{"formula": "2H-MoS2:Sb (P63/mmc, [Sb] = 7.7×10²⁰ cm⁻³, 2.08% of S sites)", "case": "bulk layered host at its undoped r2SCAN+rVV10 lattice constants, regularly spaced neutral dopants, without spin-orbit effects", "xc": "r²SCAN on r²SCAN+rVV10 geometries", "remark": "the same calculation in HSE06 missed its lab check", "calculated shift in bandgap energy from the undoped to the doped crystal (host-like band edges) [eV]": -0.072}
{"formula": "Si-Si scission by HF(aq) (Si model cluster: Si(OH)3-SiH2SiH3)", "case": "with 3 extra explicit water molecules and 1 M etchant, via an associative route", "xc": "ωB97M-V/C-PCM//B3LYP-D4", "remark": "this method missed its lab check", "Δ‡G at 25 °C (greatest increase from the reactants or any preceding local minimum) [kJ/mol]": 73.7, "base-10 logarithm of the per-bond Eyring rate in s⁻¹ at 25 °C and an etchant concentration of 1 mol L⁻¹": -0.1}